First-principles data

Within r²SCAN on HSE06 geometries, a Sc–Be defect pair (Sc_Al–Be_Al) in 2H-aluminum nitride (charge 0, spin 1/2, about C1 symmetry, nucleus: Al with 4 N at 1.87 to 1.90 Å, 1.88 Å from the atom with the most spin, the lower in isotropic coupling's size of 2 such) (remark: the isotropic part lacks core polarization) is found to have an isotropic ²⁷Al HFCC of -27.5 MHz and an axial part b of the aluminum-27 hyperfine interaction (A∥ = A_iso + 2b) of 0.80 MHz.
Within r²SCAN on HSE06 geometries, Al-site Ta (Ta_Al) in α-aluminum oxide (charge +1, spin 1/2, about C1 symmetry, nucleus: Al with 6 O at 1.85 to 1.98 Å, 3.59 Å from the atom with the most spin) (remark: the isotropic part lacks core polarization) is found to have an isotropic ²⁷Al HFCC of 16.8 MHz and an axial part b of the aluminum-27 hyperfine interaction (A∥ = A_iso + 2b) of 1.10 MHz.